Computed values

Task: estimate the r2SCAN+rVV10 result for Nb2MoSe4S2 (R3m).
Answer: formation energy from the elements -0.95 eV per atom

Q: What does r2SCAN give for Y₃Zn₃Al₈ (Immm)?
A: The perceptual lightness L* is 82, the CIELAB a* is 0.00, the CIELAB b* is 0.00 and the chroma in the CIE L*a*b* colour space is 0.00.

Task: estimate the r2SCAN+U result for BiMnO(PO₄) (P1̄).
Answer: n(P 3p) per atom summed over filled states 1.0, normalized first moment of the occupied P 3p projected density of states about the VBM -6.22 eV, n(O 2p) per atom summed over filled states 5.1 and normalized first moment of the occupied O 2p projected density of states about the VBM -3.87 eV

Task: estimate the r2SCAN result for Sn2PSe (R-3m).
Answer: ε_2 at 0.5 eV excluding the intraband (Drude) term 14, ε_2 at 0.75 eV excluding the intraband (Drude) term 3.1, ε_2 at 1 eV excluding the intraband (Drude) term 1.2, ε_2 at 1.25 eV excluding the intraband (Drude) term 1.2, ε_2 at 1.5 eV excluding the intraband (Drude) term 10 and ε_2 at 2 eV excluding the intraband (Drude) term 47

Q: What does r2SCAN give for Ir₂TiGe (I4/mmm)?
A: The ε_2 at 3 eV excluding the intraband (Drude) term is 30 and the ε_2 at 5 eV excluding the intraband (Drude) term is 10.

Q: What does r2SCAN+rVV10 shifted to the HSE06 gap give for KZnGaBr4 (P21/m)?
A: The n_∞ is 1.94, the optical permittivity ε_opt is 3.77, the optical constant n at 589 nm is 2.01, the long-wavelength refractive-index anisotropy is 0.074, the birefringence (λ = 589 nm) is 0.086 and the V_d is 20.

Q: What does r2SCAN give for La₁₀Ga₃Ge₃ (P6̄2m)?
A: The plasma frequency is 1.50 eV, the √⟨v_F²⟩ is 2.27 ×10⁵ m/s, the ρλ is 55.8 ×10⁻¹⁶ Ω m², the minimum plasma energy ħω_p is 1.47 eV, the Drude plasma energy (maximum over directions) is 1.58 eV and the ρλ product along the best axis is 50.4 ×10⁻¹⁶ Ω m².

Q: What does r2SCAN give for BaBeTh2N4 (Cmcm)?
A: The electron effective mass for density of states calculations is 0.57 m_e, the CB effective density of states at room temperature is 1.1e+19 cm^-3, the energy of the next conduction band above the lowest one is 0.50 eV, the m_h is 1.9 m_e, the hole DOS effective mass is 5.5 m_e and the 300 K effective density of valence-band states N_V is 3.2e+20 cm^-3.

Q: What does r2SCAN+SOC give for ZnSiAsP (I212121)?
A: The SOC-induced split-off energy of the valence band is 0.18 eV, the VB spin splitting is 6 meV, the valence-band spin-splitting constant is 0.25 eV Å and the conduction-band spin splitting is 2 meV.

Q: What does r2SCAN give for ZnGa₅O₈ (F4̄3m)?
A: The reflectance (λ = 450 nm) is 4 %, the reflectance (λ = 550 nm) is 1 %, the reflectance (λ = 633 nm) is 11 % and the reflectance (λ = 650 nm) is 16 %.

Task: estimate the r2SCAN+rVV10 result for AgCdInS₃ (Cm).
Answer: shear modulus 13.7 GPa, Young's modulus 38.4 GPa, Poisson's coefficient ν 0.40, mass per unit volume 4.86 g/cm³, inverse volume compressibility 61.8 GPa and elastic anisotropy index Aᵁ 1.6

Task: estimate the r2SCAN result for Co₄RhS₈ (C2/m).
Answer: D(E_F) 0.63 per eV per atom

Q: What does r2SCAN give for AlP (P4₂/mnm)?
A: The nearest-neighbour Al–P distance is 2.36 Å.

Q: What does HSE06 give for KLiSnF₆ (P3̄1c)?
A: The calculated bandgap is 8.06 eV.

Task: estimate the r2SCAN result for V₄ZnAl (P4/mmm).
Answer: largest on-site spin moment (sphere-integrated) 1.24 Bohr magnetons

Task: estimate the r2SCAN+rVV10 shifted to the HSE06 gap result for Cs₅AuP₂ (P6₃/mmc).
Answer: n_o(589 nm) 2.68 and c-axis refractive index at 589 nm 3.68

Q: What does r2SCAN give for ZrNbCu2Ge4 (P4mm)?
A: The Zr-4d N(E_F) per eV per Zr atom is 0.36, the Nb-4d N(E_F) per eV per Nb atom is 0.41, the Cu-3d N(E_F) per eV per Cu atom is 0.052, the Ge-4s N(E_F) per eV per Ge atom is 0.008 and the Ge-4p N(E_F) per eV per Ge atom is 0.12.

Task: estimate the r2SCAN+rVV10 result for K3Y2PaTe6 (C2/m).
Answer: DOS at the Fermi level (SOC included) 0.56 per eV per atom

Task: estimate the HSE06 result for TlHgVO₅ (C2/c).
Answer: calculated minimum direct band gap 2.72 eV, calculated band gap in the presence of spin-orbit coupling 2.40 eV and calculated E_g^dir (with SOC) 2.70 eV

Q: What does r2SCAN+rVV10 give for Cs₃Rb₂InBr₆ (C2/m)?
A: The electron mass parallel to the b-axis is 0.39 m_e and the conduction-band effective mass along c is 0.60 m_e.

Q: What does r2SCAN give for Ga (Cmcm)?
A: The average Bader volume of Ga is 18.1 Å^3.

Task: estimate the r2SCAN result for WNi₆Al (P4/mmm).
Answer: calculated band gap in the presence of spin-orbit coupling 0.00 eV

Task: estimate the r2SCAN result for VFeRuZn (F4̄3m).
Answer: n(Zn 3d) per atom summed over filled states 9.9 and Zn 3d-band center vs. E_F (occupied states) -7.32 eV

Q: What does r2SCAN give for Fe3Co2 (I4/mmm)?
A: The ρλ figure of merit along the worst transport axis is 11.9 ×10⁻¹⁶ Ω m² and the charge-current spin polarization P_j is 78 %.

Q: What does r2SCAN give for Y3Ge4 (Cmcm)?
A: The average QTAIM charge of Y is 1.61 e and the average QTAIM charge of Ge is -1.21 e.

Task: estimate the r2SCAN+rVV10 shifted to the HSE06 gap result for HgAtF (P1̄).
Answer: n_∞ 2.35, optical permittivity ε_opt 5.54, optical constant n at 589 nm 2.59, long-wavelength refractive-index anisotropy 0.700, birefringence (λ = 589 nm) 1.128 and direct absorption onset at α = 1 μm⁻¹ 1.53 eV

Q: What does r2SCAN give for Ta₅Nb₇ (Cmmm)?
A: The shortest Nb–Nb distance is 2.85 Å and the nearest-neighbour Ta–Nb distance is 2.85 Å.

Q: What does r2SCAN give for Ta₆NbPt (Amm2)?
A: The stiffness matrix element C44 is 51.8 GPa, the stiffness matrix element C55 is 54.6 GPa and the stiffness matrix element C66 is 61.4 GPa.

Q: What does r2SCAN give for Pd₂Ag₆Au (P4₂/mnm)?
A: The average QTAIM charge of Pd is -0.16 e, the average QTAIM charge of Ag is 0.10 e and the average QTAIM charge of Au is -0.27 e.

Task: estimate the r2SCAN result for Zr6RhSe2 (P-62m).
Answer: nearest-neighbour Zr–Rh distance 2.64 Å and nearest-neighbour Zr–Se distance 2.87 Å

Task: estimate the r2SCAN+U result for AlCrGeO6 (P42nm).
Answer: stiffness matrix element C11 326 GPa, stiffness matrix element C12 197 GPa, stiffness matrix element C13 158 GPa, stiffness matrix element C33 509 GPa, stiffness matrix element C44 157 GPa and stiffness matrix element C66 236 GPa

Task: estimate the r2SCAN+U shifted to the HSE06 gap result for La₃Mn₂Sb₃O₁₄ (R3̄m).
Answer: calculated E_onset − E_g 0.90 eV, direct absorption onset at α = 10 μm⁻¹ 5.08 eV, linear absorption coefficient (direct transitions, 589 nm) 0.00 per μm and ideal solar cell efficiency η (thickness L = 0.5 μm, direct absorption) 3.4 %